Calculated properties

| Crystal | Space group | Case | Method | Distance between the Ga-As neighbours that the load stretches most (at 38.5% shear strain) [Å] | Distance between the Ga-As neighbours that the load stretches most (at 42% shear strain) [Å] | Distance between the Ga-As neighbours that the load stretches most (at 45.5% shear strain) [Å] |
|---|---|---|---|---|---|---|
| gallium(III) arsenide | F$\bar{4}$3m | in shear on (111) along [11-2], other stresses relaxed | DFT-r2SCAN | 2.547 | 2.559 | 2.569 |